{"compound": "Sc3CoPt2", "space_group": "P4/mmm", "method": "r2SCAN", "remark": "doubtful", "highest phonon frequency at q = 0 for the cell used in the calculation [cm^-1]": 298.4}
{"compound": "Mg2ZnCd3S2Se4", "space_group": "P1", "method": "HSE06", "highest phonon frequency at q = 0 for the cell used in the calculation [cm^-1]": 343.1, "excess enthalpy over a mechanical mixture of Cmc21 MgCd2SSe2 and Cmc21 MgZn2SSe2 [meV/atom]": 3.275}
{"compound": "GaBAsSb", "space_group": "I2_12_12_1", "method": "HSE06", "highest phonon frequency at q = 0 for the cell used in the calculation [cm^-1]": 592.5}
{"compound": "SnSiC2", "space_group": "Cm", "method": "PET-OMat-S (machine-learned potential)", "highest phonon frequency at q = 0 for the cell used in the calculation [cm^-1]": 970.0, "excess enthalpy over a mechanical mixture of Imm2 SiC and Imm2 SnC [meV/atom]": 93.73}
{"compound": "RbFeS2", "space_group": "C2/c", "method": "MACE-MPA-0 (machine-learned potential)", "highest phonon frequency at q = 0 for the cell used in the calculation [cm^-1]": 404.1}
{"compound": "MgCd3Se4", "space_group": "P-43m", "method": "r2SCAN", "highest phonon frequency at q = 0 for the cell used in the calculation [cm^-1]": 293.8}
{"compound": "Au2MnZrSe4", "space_group": "Fmm2", "method": "PET-OMat-S+D3(BJ) (machine-learned potential)", "highest phonon frequency at q = 0 for the cell used in the calculation [cm^-1]": 256.5}
{"compound": "Ag2CdGeSeS3", "space_group": "Cm", "method": "r2SCAN", "highest phonon frequency at q = 0 for the cell used in the calculation [cm^-1]": 366.4, "excess enthalpy over a mechanical mixture of I-42m Ag2CdGeS4 and I-42m Ag2CdGeSe4 [meV/atom]": 1.431}
{"compound": "GaAsSe3Te", "space_group": "P1", "method": "PBEsol", "highest phonon frequency at q = 0 for the cell used in the calculation [cm^-1]": 262.5}
{"compound": "Ba3Pb2SnS6", "space_group": "C2", "method": "r2SCAN", "highest phonon frequency at q = 0 for the cell used in the calculation [cm^-1]": 239.5, "excess enthalpy over a mechanical mixture of C2/m Ba5SnS6 and C2/m Pb5SnS6 [meV/atom]": -0.179}
{"compound": "L11 PdAg", "space_group": "R-3m", "method": "SevenNet-0 (machine-learned potential)", "highest phonon frequency at q = 0 for the cell used in the calculation [cm^-1]": 167.0}
{"compound": "Al3GaN3As", "space_group": "Cm", "method": "PET-OMat-S (machine-learned potential)", "highest phonon frequency at q = 0 for the cell used in the calculation [cm^-1]": 612.2, "excess enthalpy over a mechanical mixture of Cm Ga4N3As and Cm Al4N3As [meV/atom]": -28.38}